First-principles data

1. tetragonal La4Zn3Sb8 (I-42m): r2SCAN+rVV10 atomic volume 27 A^3/atom
2. orthorhombic ReSbO5 (P212121): r²SCAN atomic volume 18 A^3/atom